- atomic Cl adsorbed on bare TiN(111), ending in Ti, areal density of adsorbates: 1.08 nm⁻²: r2SCAN+rVV10 (remark: the slab's magnetism is unchecked; the slab's magnetism is probably much exaggerated) shortest adsorbate–surface Cl–Ti distance 2.50 Å
- atomic Cl adsorbed on fluorinated rutile TiO2(110), with 5.2 terminal F and 5.2 bridging F per nm², areal density of adsorbates: 0.87 nm⁻²: r2SCAN+rVV10 (remark: a self-trapped state could be lower; the gap nearly closes, so it's sensitive to the cell and method; the surface is metastable, as it has a lower form; a bond of the surface opens) shortest adsorbate–surface Cl–Ti distance 2.18 Å
- SiMe2Cl2 adsorbed on bare C54-TiSi2(001), 0.64 intact molecules per nm²: optB88-vdW (remark: the thin slab distorts; the surface is metastable, as it has a lower form; at best metastable, as a reacted form is lower in r2SCAN+rVV10) shortest adsorbate–surface Cl–Ti distance 2.78 Å